{"compound": "MgSiV", "space_group": "P4/nmm, #129", "system": "under 4 GPa", "method": "r²SCAN", "volume [Å³/atom]": 15.6}